- monoclinic Pd₃Se₄ [C2/m]: r2SCAN meta-GGA E_f -0.32 eV/atom
- monoclinic Ru₃Hf₂Si₄ [C2/c]: r2SCAN meta-GGA E_f -0.87 eV/atom
- cubic AlZnNiSc [F4̄3m]: r2SCAN meta-GGA E_f -0.50 eV/atom
- hexagonal ZnAuSc [P6̄m2]: r2SCAN meta-GGA E_f -0.64 eV/atom
- orthorhombic Al₇Ni₅Y [Imm2]: r2SCAN meta-GGA E_f -0.61 eV/atom
- trigonal Lu₂EuS₃ [P3̄m1]: r2SCAN meta-GGA E_f -2.21 eV/atom
- Ba4CoTa10O30 [Imm2]: r²SCAN+U E_f -3.26 eV/atom
- monoclinic AuCePbTe₃ [P2₁/m]: r²SCAN+rVV10 E_f -0.86 eV/atom
- Y8CN3S4 [R-3m]: r2SCAN meta-GGA E_f -1.98 eV/atom
- monoclinic Fe₂BaGeN₂ [P2₁/m]: r2SCAN meta-GGA E_f -0.33 eV/atom
- HfAgZn4 [P4/mmm]: r2SCAN meta-GGA E_f -0.11 eV/atom
- monoclinic ZrCu₂Na₂Se₄ [C2/m]: r2SCAN meta-GGA E_f -1.09 eV/atom